Calculated properties

Compound & Space group & System & Functional & Remark & Result \\
\hline
InGaZnO4 & P2/m & V_In center, with its cations ordered, on the In site with 6 O neighbours at a mean 2.19 Å, net spin 1 μB at charge -2 and 0 μB at charge -3 & HSE06 + one-dimensional multiphonon theory & the carrier changes its orbital on the way; from an extrapolated curve; near or past the s-wave limit, so it only shows fast capture; such values missed their lab check badly, and real capture can be far faster & direct multiphonon capture cross-section at 300 K (hole capture at charge -3) 7.6e-14 cm²; direct multiphonon capture cross-section at 150 K (hole capture at charge -3) 1e-13 cm²; direct multiphonon capture cross-section at 450 K (hole capture at charge -3) 6.9e-14 cm²; direct multiphonon capture coefficient at 300 K (hole capture at charge -3) 6.2e-07 cm³/s; activation energy of the capture cross-section near 300 K (hole capture at charge -3) -0.01 eV \\
otherwise H-covered Si(001)-2×1 with rebonded SB steps & - & reaction Ge2H6(g) → GeH3* + GeH3* (dissociative adsorption) at two neighbouring rebonded atoms at a step's foot (bare Si and bare Si), 4.73 nm² cell & rev-vdW-DF2//r2SCAN+rVV10 & r2SCAN+rVV10 missed its lab check on barriers & activation barrier (from the adsorbed state) 0.40 eV; transition-state energy (relative to the separated reactants) -0.24 eV; overall barrier (largest rise from any state to a later one) 0.40 eV \\
gaseous Pt(C2H4)(CO)3⁻ & - & doublet, in loosely held pieces, anion of: tricarbonyl(ethylene)platinum & ωB97X-D3(BJ) & - & Hirshfeld charge on the Pt atom -0.01 e; Hirshfeld spin population on the Pt atom 0.17 \\
IrAl & Pm-3m & free-standing 1.84 nm diameter [110] nanowire, 84 atoms per repeat, as Al42Ir42 & PBEsol on rescaled r2SCAN geometries & not checked against measurements & excess energy over the bulk crystal (0 K) 0.501 eV/atom; excess energy per nominal surface area (0 K) 2.76 J/m² \\
amorphous InGaZnO_x (In/Ga/Zn molar ratio 1/3/6) & - & In atom (neighbours O at 2.00, 2.09, 2.19, 2.22 and 2.25 Å; nearest metal Zn at 3.02 Å; 3.99 Å from the defect) at interstitial H (charge 0; as H on metal; nearest metals Zn at 1.8 Å, Zn at 1.8 Å, Zn at 2.1 Å, Zn at 2.4 Å and Ga at 3.0 Å) & LAK on r2SCAN geometries & a learned potential made the glass; the structure isn't a minimum in HSE06; this form is never the stable one in HSE06 & net s spin on the atom (in its PAW sphere) -0.002 electrons; net p spin on the atom (in its PAW sphere) -0.001 electrons; net d spin on the atom (in its PAW sphere) 0.001 electrons \\
amorphous In-Ga-Zn oxide (In:Ga:Zn = 3:1:2) & - & In atom (neighbours O at 2.05, 2.06, 2.19, 2.30 and 2.32 Å; nearest metal Zn at 2.94 Å), defect-free, quenched sample 1 & r2SCAN ΔSCF & not checked against measurements; a learned potential made the glass & core-level In 3d binding-energy shift (relative to its element's mean in the defect-free film) 0.29 eV \\
monoclinic HfO2 & P21/c & interstitial F next to interstitial H, net spin 1 μB at charge -1 and 0 μB at charge -2, in a metastable form at charge -2 & HSE & one charge is never the lowest (negative U); the pair isn't bound at some charges; one charge would lose its carrier to a band; such values missed their lab check & relaxation energy (charge -1, from the geometry of charge -2) 0.74 eV; Huang Rhys factor (charge -1, from the geometry of charge -2) 20; effective phonon energy (charge -1, along the -1/-2 configuration coordinate) 28 meV; relaxation energy (charge -2, from the geometry of charge -1) 0.54 eV; Huang Rhys factor (charge -2, from the geometry of charge -1) 13; effective phonon energy (charge -2, along the -1/-2 configuration coordinate) 26 meV \\
Mn at the Σ3 (112) coherent twin (symmetric tilt about [1-10]) in bcc Mo & - & substituting for Mo, 8.22 solute atoms per nm² & GGA-PBEsol & the solute changed the boundary's structure & magnetic moment of the Mn solute 2.31 μB \\
amorphous In-Zn-O with In:Zn = 1:3 & - & O atom (neighbours Zn at 1.87 Å (which has 3 O), Zn at 2.06 Å (5 O), In at 2.09 Å (5 O), Zn at 2.13 Å (5 O); 2.45 Å from the defect) at an O vacancy (charge +2; the missing O was bonded to 1 In and 3 Zn; nearest metals Zn at 2.0 Å, Zn at 2.3 Å, In at 2.6 Å, Zn at 2.7 Å and Zn at 3.3 Å), 1 eV broadening, energy scale calibrated to ZnO's measured peak & r2SCAN with half a core hole & such values missed their lab check; a learned potential made the glass & onset of the O K-edge absorption (where the cross-section reaches 0.25 Mb) 531.40 eV; centroid of the O K-edge absorption (over 528 to 548 eV) 538.90 eV; peak energy of the O K-edge absorption (1st of 3 peaks) 533.8 eV; peak energy of the O K-edge absorption (2nd of 3 peaks) 541.5 eV; peak energy of the O K-edge absorption (3rd of 3 peaks) 545.8 eV \\
gaseous Fe(dmbd) & - & name: (2,3-dimethylbutadiene)iron & PBE0-D3(BJ)//ωB97X-D3(BJ) & not checked against measurements & vertical ionization energy 6.49 eV; adiabatic ionization energy 6.15 eV; vertical electron affinity 0.38 eV \\
aqueous cleavage of the Si-C bond of Si(OH)3-C≡CH (a cluster model of a low-k film, as made or after a plasma) by water & - & 3 further explicit waters, in pure water, associative path & r2SCAN-D4/SMD//B3LYP-D4 & this method missed its lab check & Gibbs energy of the reactant complex relative to the separated reactants (25 °C) 5.9 kJ/mol; Gibbs energy of the first transition state relative to the separated reactants (Si-O forms and 2 H transfers, 25 °C) 68.9 kJ/mol; Gibbs energy of the intermediate relative to the separated reactants (adduct, 25 °C) 66.3 kJ/mol; Gibbs energy of the second transition state relative to the separated reactants (Si-C breaks and 2 H transfers, 25 °C) 98.5 kJ/mol; Gibbs energy of the product complex relative to the separated reactants (25 °C) -50.4 kJ/mol \\
Co & P63/mmc & cleavage through a sheet of Ni on Co sites in the (0001) plane, 4.78 Ni per nm² or 1 per 4 primitive cells of the plane, neutral cell, cut between atomic planes 1.98 Å apart, with Ni on the relaxed surface after cleaving & GGA-PBEsol & - & work function (of the face with Ni) 5.1 eV \\
the aqueous conversion of [Al(C4H2O4)(H2O)4]⁺ (octahedral, singlet, ligand bound by 2 carboxyl O) to [Al(C4H3O4)(OH)(H2O)4]⁺ (octahedral, singlet, ligand bound by 1 carboxyl O, protonated at carboxyl O) & - & balanced by liquid water; ligand, in any protonation state: maleate & ωB97M-V/SMD//B3LYP-D4 with no outer waters & not checked against measurements & standard Gibbs energy change at 25 °C 14.0 kJ/mol \\
CaPt5 & P6/mmm & r2SCAN structure & r2SCAN with spin–orbit coupling + Boltzmann transport with a constant mean free path & not checked against measurements & transverse orbital magnetoresistance Δρ/ρ (averaged over three axes, with field times mean free path at 100 T nm) 1.6 %; transverse orbital magnetoresistance Δρ/ρ (averaged over three axes, with field times mean free path at 1000 T nm) 45 %; longitudinal orbital magnetoresistance Δρ/ρ (averaged over three axes, with field times mean free path at 100 T nm) 0.51 %; longitudinal orbital magnetoresistance Δρ/ρ (averaged over three axes, with field times mean free path at 1000 T nm) 10 % \\
amorphous In-Ga-Zn oxide (In:Ga:Zn = 4:1:1) & - & O atom (neighbours Zn at 1.91 Å (which has 4 O), In at 2.17 Å (6 O), In at 2.21 Å (6 O), In at 2.23 Å (6 O); 2.35 Å from the defect) at interstitial H (charge 0; as H on metal; nearest metals Zn at 2.0 Å, In at 2.2 Å, Zn at 2.6 Å, In at 2.8 Å and In at 3.1 Å) & HSE06 on r2SCAN geometries & a learned potential made the glass; the structure isn't a minimum in HSE06; this form is never the stable one in HSE06 & isotropic ¹⁷O hyperfine coupling -27.1 MHz; principal ¹⁷O hyperfine value (smallest in size) -14.8 MHz; principal ¹⁷O hyperfine value (middle in size) -15.0 MHz; principal ¹⁷O hyperfine value (largest in size) -51.7 MHz \\
gas-phase reaction Co(thd)3 → Co(thd)2 + thd & - & thd: 2,2,6,6-tetramethyl-3,5-heptanedionato & PBE0-D3(BJ) & - & Co-O distance to the leaving ligand in the reactant 1.866 Å; total Wiberg-Mayer bond order to the leaving ligand 0.80; Bader charge on the leaving ligand in the reactant -0.52 e; electronic dissociation energy to unrelaxed fragments 348 kJ/mol \\
single Ag atom on defective monolayer h-BN (free-standing, 4-atom vacancy: one B and its three first neighbours) & - & - & HSE06+rVV10 on r2SCAN+rVV10 geometries & the same calculation in r2SCAN+rVV10 missed its lab check & binding energy (at its deepest site, against the free atom, positive if bound) 0.74 eV; energy relative to the free atom (at the transition state for passing through) -0.66 eV; energy relative to an adatom on the pristine sheet (at its deepest site) -0.56 eV; energy relative to an adatom on the pristine sheet (at the transition state for passing through) -0.48 eV \\
pseudomorphically strained Zn thin film on an adsorbate-free ZrN(100) substrate & - & - & r2SCAN+rVV10 & - & biaxial misfit strain (positive if stretched) (against bcc (100) at the same volume per atom) 6.0 % \\
TiN (100), bare & - & reaction pyrrole → C4H4N* + H* (by C-H scission, on the surface's metal atoms), 1.16 nm² cell, gas at 10 Pa & transition-state theory on optB88-vdW//r2SCAN+rVV10 & r2SCAN+rVV10 missed its lab check on sticking probabilities; with estimated vibrations & Arrhenius activation energy of the reaction from the adsorbed state (250 °C) 1.54 eV; log10 of the rate constant of the reaction from the adsorbed state in s⁻¹ (250 °C) -2.1; log10 of the reverse rate constant in s⁻¹ (250 °C) 5.3; log10 of the reaction probability per collision (250 °C) -11.8 \\
freestanding Hf0.5Zr0.5O2 membrane with (101) faces and 8 cation layers, derived from the polar oIII polymorph (Pca2_1) & - & polar axis c, Hf and Zr in alternate planes, with 1 H2O taken up on each face per 37 Å² cell & one-shot HSE06 on r2SCAN+rVV10 orbitals and geometries & this method missed its lab check; it may have no barrier to the lower form; sensitive to the arrangement of H; only metastable; the k-mesh can miss a band edge & ionisation energy (from the bulk band edge, polarization's positive face) 6.73 eV; ionisation energy (from the bulk band edge, polarization's negative face) 8.63 eV \\
additional gold atom in the amorphous Ti42C17N41 matrix & - & relaxed from the largest voids, mean over sites & PBEsol on r2SCAN geometries & not checked against measurements; a learned potential made the glass & solution energy (against bulk Au) 1.08 eV \\
3C-SiC & F-43m & In_i center, in the lowest form on its migration path & HSE & not checked against measurements & relaxation volume (charge +3, Fermi level at the valence band top) 18.1 Å³; relaxation volume (charge +3, Fermi level at the conduction band bottom) 16.9 Å³ \\
Ga–Cs pair (neutral atoms, isolated) & - & lowest electronic state found, head-on collision, by centre-of-mass energy & scalar-relativistic LDA & not checked against measurements & distance of closest approach (at 1000 eV) 0.657 Å; distance of closest approach (at 3000 eV) 0.4658 Å \\
alpha-Al2O3 & R-3c & C on Al's site next to C on O's site, charge +3 & r²SCAN & - & Bader charge of O (one atom 3.7 Å from the defect's centre) -1.68 e \\
W(110) (clean surface) & - & Cl atom (in Cl2Si; bonded to Si, and to W of the surface) of reacted Si2Cl6 (split into ClSi (on W), Cl2Si (on W) and 3 × Cl (on W)), coverage 0.88 per nm² & PBEsol ΔSCF on r2SCAN+rVV10 geometries & not checked against measurements; other products may be lower & core-level Cl 2p3/2 binding-energy shift (relative to Cl bonded to Si in gaseous Si2Cl6, after adding the adsorbate-free surface's work function) -2.84 eV \\
a-SiCN:H with 39 at.% H (modeled as Si36N22C28H54) & - & reaction Si-CH3 + HF → Si-F + CH4 of one molecule with one Si-CH3 bond, at one 1.87 Å bond picked for a low transition state, with the attacked Si bonded to 2 N and 2 C, and the leaving C to 3 H and 1 Si at angles of 110°, 111° and 113° to the bond & rev-vdW-DF2 on r2SCAN+rVV10 geometries & not checked against measurements; the glass is a bond-switching model & energy of the molecule beside the bond before it reacts (relative to the free gas and the empty glass) -0.69 eV \\
gaseous MgMe(OH)⁺ & - & doublet, cation of: hydroxo(methyl)magnesium & ωB97X-D3(BJ) & - & Hirshfeld charge on the Mg atom 0.99 e; Hirshfeld charge on the methyl ligand 0.33 e; Hirshfeld charge on the hydroxo ligand -0.32 e; Hirshfeld spin population on the Mg atom 0.17; Hirshfeld spin population on the methyl ligand 0.83; Hirshfeld spin population on the hydroxo ligand 0.01 \\
HfF4(100) with one added HfF4 unit & - & reaction Hf(HCOO)* + 3 F* → HfF3(HCOO)(g) at the added Hf atom (originally bonded to 6 F), 1.52 nm² cell & r2SCAN+rVV10 & not checked against measurements & desorption energy of the etch product 2.83 eV \\
gaseous 1,1-dimethylhydrazine (Me2NNH2) & - & N atom (bonded to N and 2 C), isolated molecule & RPBE ΔSCF on r2SCAN+rVV10 geometries & - & core-level N 1s binding energy (from the vacuum level, calibrated to one measured line) 405.53 eV; core-level N 1s binding-energy shift (relative to N bonded to 3 H in gaseous NH3) 0.01 eV \\
gas-phase ion-pair formation e⁻ + InHMe2 → InMe2⁺ + H⁻ + e⁻ & - & - & CCSD(T)//ωB97X-D3(BJ) & not checked against measurements & thermochemical threshold energy at 0 K 8.15 eV \\
gaseous Sn(CH2Ph)Cl3⁺ & - & doublet, cation of: (benzyl)trichlorotin & ωB97X-D3(BJ) & - & lowest Hirshfeld spin population on one Cl atom 0.01; highest Hirshfeld spin population on one Cl atom 0.03 \\
dissociative electron ionisation of an isolated TiF4(PH3) molecule into TiF4⁺, neutral PH3 and 2 outgoing electrons & - & - & r2SCAN-D4//ωB97X-D3(BJ) & not checked against measurements & thermochemical threshold energy at 0 K 14.53 eV \\